DFT results

1. K3Mg2H7 [I4/mmm]: the RPA on a reaction (on r²SCAN's orbitals) average E_des for full H2 desorption at the RPA level 1.25 eV per molecule
2. Li2MgH4 [Pbam]: the RPA on a reaction (on r²SCAN's orbitals, with some energies from r²SCAN) (remark: from its rivals) average E_des for full H2 desorption at the RPA level 1.34 eV per molecule
3. K2Mg3H8 [Cmmm], reaction: emptying_H2: the RPA on a reaction (on r²SCAN's orbitals, with some energies from r²SCAN) (remark: from its rivals) average E_des for full H2 desorption at the RPA level 1.14 eV per molecule
4. Rb2LiMnH6 [P-3m1]: the RPA on a reaction (on r²SCAN's orbitals) average E_des for full H2 desorption at the RPA level 0.81 eV per molecule
5. Na2GaH5 [C2/c], reaction: emptying_H2: the RPA on a reaction (on r²SCAN's orbitals) average E_des for full H2 desorption at the RPA level 0.07 eV per molecule
6. BaMgH4 [Cmcm]: the RPA on a reaction (on r²SCAN's orbitals, with some energies from r²SCAN) (remark: from its rivals and with the correction of another form of a product) average E_des for full H2 desorption at the RPA level 1.43 eV per molecule
7. LaMg2H7 [P41212]: the RPA on a reaction (on r²SCAN's orbitals) average E_des for full H2 desorption at the RPA level 1.02 eV per molecule